First-principles data

[MS-B86bl] Cs2ZnSi [Cmcm]: formation enthalpy = 0.1 eV/atom
[GGA-PBEsol] Mg2ScPt3 [P4/mmm]: volume per atom = 16 A^3/atom
[r²SCAN] Mo2CSi [Pmn21]: formation enthalpy = -0.1 eV/atom
[HISS] TaRuNi4 [F-43m] (remark: doubtful: the run may have ended in a false, metastable or unconverged electronic or spin state): electronic DOS in a window of about ±0.2 eV centered on the Fermi energy = 0.564 states/eV per atom, spin polarization near the Fermi level = -29.80 %, maximum spin magnetic moment on a single atom = 1.885 μB
[r²SCAN] Co9Al2Ga [Immm]: volume per atom = 11 A^3/atom
[GGA-PBEsol] dititanium carbide (Ti2C) [P42/mnm]: bulk resistivity at room temperature = 25 uOhm cm
[PBE0] Zn4InGaO7 [P63/mmc], -3.6% biaxial strain in the (11-20) plane: calculated band-gap energy = 3.5 eV [measured: Zn4InGaO7 (amorphous): optical gap = 2.85 eV (298 K, nominal target composition, film Zn content differs, Tauc plot)]
[GGA-PBEsol] ZrAuCu4 [F-43m]: wavenumber of the lowest-lying optical phonon at the Brillouin zone centre (negative if imaginary) = 108.1 1/cm